Simulation summary

- La₆Ge₃TeS₂ (space group C2/m): r2SCAN+rVV10 mean La Bader volume 23.8 Å³, mean Ge Bader volume 36.4 Å³, mean Te Bader volume 40.4 Å³, mean S Bader volume 32.0 Å³